Calculations on tetragonal Hf2NbInC in P4/mmm with PBEsol+DMFT yield a largest lasting moment of a d shell in the paramagnet of 0.127 μB, a largest instantaneous moment of a d shell of 1.711 μB and a mass enhancement of the quasiparticles of 1.075.
Calculations on Hf2ZrTiN4 in Pmmm with PBEsol+DMFT yield a largest lasting moment of a d shell in the paramagnet of 0.147 μB, a largest instantaneous moment of a d shell of 1.443 μB and a mass enhancement of the quasiparticles of 1.111.
With PBEsol+DMFT, we obtain for CoRuAu2 in I-4m2 (on the lattice of RuRhAu2) a largest lasting moment of a d shell in the paramagnet of 1.665 μB, a largest instantaneous moment of a d shell of 1.915 μB and a mass enhancement of the quasiparticles of 3.857.
Calculations on orthorhombic BaVN3 in Cmcm with PBEsol+DMFT yield a largest lasting moment of a d shell in the paramagnet of 0.000 μB and a largest instantaneous moment of a d shell of 1.629 μB.
With PBEsol+DMFT, we obtain for orthorhombic Zr6Cr3NiIr2 in Cmmm a largest lasting moment of a d shell in the paramagnet of 1.247 μB, a largest instantaneous moment of a d shell of 2.345 μB and a mass enhancement of the quasiparticles of 1.869.
Calculations on rock-salt NbC in Fm-3m (+2% biaxial strain in the (110) plane, other dimensions held) with PBEsol+DMFT yield a largest lasting moment of a d shell in the paramagnet of 0.055 μB, a largest instantaneous moment of a d shell of 1.656 μB and a mass enhancement of the quasiparticles of 1.062.
With PBEsol+DMFT, we obtain for cubic V6WSn in Pm-3 a largest lasting moment of a d shell in the paramagnet of 0.205 μB, a largest instantaneous moment of a d shell of 1.895 μB and a mass enhancement of the quasiparticles of 1.272.
Calculations on CoSb3 in Im-3 (at 1.5 GPa) with PBEsol+DMFT yield a largest lasting moment of a d shell in the paramagnet of 0.031 μB and a largest instantaneous moment of a d shell of 1.312 μB.
With PBEsol+DMFT, we obtain for tetragonal Sc2TiInO in P4/mmm (on the lattice of Sc2TiAlO) a largest lasting moment of a d shell in the paramagnet of 0.474 μB, a largest instantaneous moment of a d shell of 1.684 μB and a mass enhancement of the quasiparticles of 1.339.
Calculations on Ti3O in R-3c with PBEsol+DMFT yield a largest lasting moment of a d shell in the paramagnet of 0.124 μB, a largest instantaneous moment of a d shell of 1.623 μB and a mass enhancement of the quasiparticles of 1.244.
With PBEsol+DMFT, we obtain for tetragonal TaV2Ga in P4/mmm a largest lasting moment of a d shell in the paramagnet of 0.262 μB, a largest instantaneous moment of a d shell of 1.919 μB and a mass enhancement of the quasiparticles of 1.276.
Calculations on NiAg3In2 in P2/m with PBEsol+DMFT yield a largest lasting moment of a d shell in the paramagnet of 0.092 μB, a largest instantaneous moment of a d shell of 0.945 μB and a mass enhancement of the quasiparticles of 1.230.
Calculations on cubic ZrRuSb in F-43m with PBEsol+DMFT yield a largest lasting moment of a d shell in the paramagnet of 0.127 μB, a largest instantaneous moment of a d shell of 1.454 μB and a mass enhancement of the quasiparticles of 1.074.
Calculations on tetragonal TiB2 in I41/amd with PBEsol+DMFT yield a largest lasting moment of a d shell in the paramagnet of 0.035 μB, a largest instantaneous moment of a d shell of 1.557 μB and a mass enhancement of the quasiparticles of 1.075.
With PBEsol+DMFT, we obtain for cubic Ti6PtAg in Pm-3 a largest lasting moment of a d shell in the paramagnet of 0.225 μB, a largest instantaneous moment of a d shell of 1.661 μB and a mass enhancement of the quasiparticles of 1.232.
With PBEsol+DMFT, we obtain for hexagonal BaPdO3 in P6322 a largest lasting moment of a d shell in the paramagnet of 0.051 μB and a largest instantaneous moment of a d shell of 1.109 μB.